DFT results

scalar-relativistic Hartree-Fock run on neutral Si atom interacting with a neutral I atom in vacuum, lowest-energy electronic solution found, vs. two non-interacting atoms (remark: not checked against measurements) finished: interaction energy (0.25 Å apart) = 7887.1 eV, interaction energy (0.3 Å apart) = 5269.8 eV, interaction energy (0.35 Å apart) = 3641.8 eV, interaction energy (0.4 Å apart) = 2568.8 eV, interaction energy (0.45 Å apart) = 1864.3 eV, interaction energy (0.5 Å apart) = 1392.3 eV
scalar-relativistic Hartree-Fock run on neutral Sc atom interacting with a neutral Zr atom in vacuum, lowest-energy electronic solution found, vs. two non-interacting atoms (remark: not checked against measurements) finished: interaction energy (2 Å apart) = 3.220 eV, interaction energy (2.2 Å apart) = 1.710 eV
scalar-relativistic ωB97M-V run on neutral As atom interacting with a neutral Ir atom in vacuum, lowest-energy electronic solution found, vs. two non-interacting atoms (remark: not checked against measurements) finished: interaction energy (0.8 Å apart) = 517.4 eV, interaction energy (0.9 Å apart) = 317.0 eV
scalar-relativistic ωB97M-V run on neutral F atom interacting with a neutral Mg atom in vacuum, lowest-energy electronic solution found, vs. two non-interacting atoms (remark: not checked against measurements) finished: interaction energy (0.1 Å apart) = 8216.9 eV, interaction energy (0.15 Å apart) = 4262.1 eV, interaction energy (0.2 Å apart) = 2578.8 eV, interaction energy (0.25 Å apart) = 1677.0 eV, interaction energy (0.3 Å apart) = 1124.4 eV, interaction energy (0.35 Å apart) = 770.9 eV
scalar-relativistic ωB97M-V run on neutral O atom interacting with a neutral Cr atom in vacuum, lowest-energy electronic solution found, vs. two non-interacting atoms (remark: not checked against measurements) finished: interaction energy (0.9 Å apart) = 34.97 eV, interaction energy (1 Å apart) = 18.71 eV, interaction energy (1.1 Å apart) = 8.593 eV, interaction energy (1.2 Å apart) = 2.444 eV, interaction energy (1.3 Å apart) = -1.053 eV, interaction energy (1.4 Å apart) = -3.111 eV
scalar-relativistic LDA run on neutral Ir atom interacting with a neutral Pb atom in vacuum, lowest-energy electronic solution found, vs. two non-interacting atoms (remark: not checked against measurements; lacks spin-orbit coupling, which matters here) finished: interaction energy (1.2 Å apart) = 150.6 eV, interaction energy (1.3 Å apart) = 96.51 eV, interaction energy (1.4 Å apart) = 61.32 eV, interaction energy (1.5 Å apart) = 37.71 eV, interaction energy (1.6 Å apart) = 22.29 eV, interaction energy (1.8 Å apart) = 5.710 eV
scalar-relativistic ωB97M-V run on an isolated pair of neutral Rb and Hf atoms, lowest electronic state found, relative to the separate atoms (remark: not checked against measurements) finished: interaction energy (0.35 Å apart) = 9065.7 eV, interaction energy (0.4 Å apart) = 6196.4 eV, interaction energy (0.45 Å apart) = 4371.7 eV, interaction energy (0.5 Å apart) = 3136.4 eV, interaction energy (0.6 Å apart) = 1641.7 eV, interaction energy (0.7 Å apart) = 923.3 eV
scalar-relativistic PBE0 run on neutral Si atom interacting with a neutral La atom in vacuum, lowest-energy electronic solution found, vs. two non-interacting atoms (remark: not checked against measurements) finished: interaction energy (2 Å apart) = -0.853 eV, interaction energy (2.2 Å apart) = -2.500 eV
scalar-relativistic MP2 run on neutral Na atom interacting with a neutral Sc atom in vacuum, lowest-energy electronic solution found, vs. two non-interacting atoms (remark: not checked against measurements) finished: interaction energy (0.4 Å apart) = 1057.5 eV, interaction energy (0.45 Å apart) = 765.4 eV, interaction energy (0.5 Å apart) = 557.4 eV, interaction energy (0.6 Å apart) = 313.7 eV, interaction energy (0.7 Å apart) = 191.5 eV, interaction energy (0.8 Å apart) = 126.1 eV
scalar-relativistic r²SCAN run on neutral Ti atom interacting with a neutral Pb atom in vacuum, lowest-energy electronic solution found, vs. two non-interacting atoms (remark: not checked against measurements; r2SCAN's free Ti atom has a configuration that isn't the lowest in CCSD(T); lacks spin-orbit coupling, which matters here) finished: interaction energy (1 Å apart) = 191.0 eV, interaction energy (1.1 Å apart) = 127.5 eV, interaction energy (1.2 Å apart) = 85.97 eV, interaction energy (1.3 Å apart) = 58.11 eV, interaction energy (1.4 Å apart) = 39.16 eV, interaction energy (1.5 Å apart) = 25.89 eV
scalar-relativistic PBE0 run on an isolated pair of neutral Ag and Tl atoms, lowest electronic state found, relative to the separate atoms (remark: not checked against measurements) finished: interaction energy (0.4 Å apart) = 8401.2 eV, interaction energy (0.45 Å apart) = 5866.2 eV, interaction energy (0.5 Å apart) = 4232.6 eV, interaction energy (0.6 Å apart) = 2363.8 eV, interaction energy (0.7 Å apart) = 1367.0 eV, interaction energy (0.8 Å apart) = 810.9 eV
scalar-relativistic r²SCAN run on neutral Rh atom interacting with a neutral Cd atom in vacuum, lowest-energy electronic solution found, vs. two non-interacting atoms (remark: not checked against measurements) finished: interaction energy (1.4 Å apart) = 41.67 eV, interaction energy (1.5 Å apart) = 26.95 eV, interaction energy (1.6 Å apart) = 17.18 eV, interaction energy (1.8 Å apart) = 6.517 eV, interaction energy (2 Å apart) = 1.813 eV, interaction energy (2.2 Å apart) = -0.118 eV